{"formula": "Sr2Ag2CuO2Se2", "sg": "I4/mmm", "xc": "DFT (PBEsol)", "density of states N(E) averaged over approximately EF ± 0.2 eV [states/eV per atom]": 0.228}
{"formula": "ordered SnAs0.75P0.25", "sg": "Pm-3m", "xc": "DFT (r2SCAN)", "remark": "doubtful", "density of states N(E) averaged over approximately EF ± 0.2 eV [states/eV per atom]": 0.265}
{"formula": "SrPtSn2", "sg": "Cmcm", "xc": "AM05", "density of states N(E) averaged over approximately EF ± 0.2 eV [states/eV per atom]": 0.446}
{"formula": "TaRhCoHg", "sg": "I-4m2", "xc": "hybrid DFT (HSE06)", "density of states N(E) averaged over approximately EF ± 0.2 eV [states/eV per atom]": 0.354, "⟨vF⟩ [10⁵ m/s]": 6.549}